Computed values

crystal; system; theory; formation energy with Fermi level at valence band top (charge +3) [eV]; formation energy with Fermi level at valence band top (charge +2) [eV]; formation energy with Fermi level at valence band top (charge +1) [eV]; formation energy with Fermi level at valence band top (charge 0) [eV]; formation energy with Fermi level at valence band top (charge -1) [eV]
cubic Y3KF10; Y_i defect, optimal growth conditions for forming the defect; r2SCAN with HSE06 band edges; -16.97; -10.49; -3.54; 4.66; 13.47